Simulation summary

Crystal, Case, Theory, Remark, "Common logarithm of the elementary-step rate constant in s⁻¹ at 25 °C, referenced to the adsorbed state", "Common logarithm of the elementary-step rate constant in s⁻¹ at 250 °C, referenced to the adsorbed state", "Common logarithm of the elementary-step rate constant in s⁻¹ at 600 °C, referenced to the adsorbed state"
dimer-reconstructed Si(100)-(2×1) surface with each dimer atom capped by one H, "etch step (*Si)2SiF2 + HF(g) + NH3(g) → (*Si)SiF3 + *SiH + NH3(g) (HF breaking the Si-Si back bond, with NH3 as the proton's relay; once the site has reacted with 1 HF), surface area of 1.18 nm² per cell", transition-state theory on ωB97M-V//r²SCAN+rVV10 with a CCSD(T) cluster correction, r2SCAN+rVV10 missed its lab check on barriers, 1.3, 5.8, 8.2